Formula  Space group  Case  Functional  Remark  VBM depth below vacuum [eV]
CdBeSe$_2$  I$\bar{4}$2d, #122  (102) slab  DFT-r2SCAN  -  6.12
PrAsO3  P21/m  (11-1) surface  DFT-r2SCAN  4f levels left out  5.74
NaGaCl4  P212121  (001) surface  DFT-r2SCAN  -  8.06
Bi$_2$NiO$_6$  P4$_2$/mnm, #136  (110) slab  r²SCAN+U+rVV10  -  6.91